Calculated properties

We ran HSE06 on r2SCAN+rVV10 geometries on an unsupported (110) nanosheet comprising 2 cationic layers of t-HfO₂ (P42/nmc) (indexed on a 3.6 × 3.6 × 5.2 Å cell, in-plane lattice relaxed, with areas as cut, bare) (remark: not checked against measurements; the film left that phase as it relaxed, and what it became depends on the search; the k-mesh can miss a band edge) and found that its mean ionization potential (IP) of the top and bottom surfaces is 9.54 eV, its average electron affinity (EA) of the top and bottom surfaces is 2.75 eV and its theoretical electronic band gap (counting any surface states) is 6.78 eV.

We ran r2SCAN+rVV10 on a freestanding (100)-oriented Hf₀.₅Zr₀.₅O₂ thin film 3 cation layers thick, cut from the ferroelectric orthorhombic Pca2_1 phase (polar axis c, Hf and Zr in alternate planes, bare) (remark: the same calculation in HSE06 missed its lab check; it may have no barrier to the lower form; only metastable; the k-mesh can miss a band edge) and found that its bulk-referenced ionization potential of the positively polarized surface is 7.68 eV and its E_vac − E_VBM(bulk) at the negative polar surface is 7.81 eV.